Simulation summary

fluorine-modified reconstructed m-HfO2(001), with O replaced by 2 F (11.4 per 100 Å²), recoil ejection of HfF from the surface, outward normal kick, whole HfF moiety with shared ligands, anchored by 2 Hf-O, 4 Hf-F and 1 F-Hf bonds, Hf 1.22 Å below the highest atom, 1.06 nm² cell, 0 K; r2SCAN+rVV10 on r2SCAN geometries (remark: not checked against measurements); energy required to fully detach neutral HfF without re-optimisation of either fragment 22.74 eV